Calculated properties

[r2SCAN] near-interface oxygen vacancy in a-HfO2/a-SiO2, structural model 2, 0.3 Å into the amorphous HfO2 from interface 1, total charge 0, reaction: the O vacancy + H2 → 2 H on its cations (remark: one path at one site in one model; the H2 is bound to the site; may include a change elsewhere in the stack; a doubtful saddle; no saddle lies above both ends; not checked against measurements): ETS relative to neutral site + H2(g) = 0.86 eV
[HISS] an O vacancy near the interface of SiO2 on Ge(001), 0.5 Å into the amorphous SiO2 from interface 1, total charge 0, reaction: Si-Ge + H2 → Si-H + H-Ge (remark: one path at one site in one model; an end point may not be fully relaxed; may include a change elsewhere in the stack; more than one step, with one saddle converged; not checked against measurements): ETS relative to neutral site + H2(g) = 1.91 eV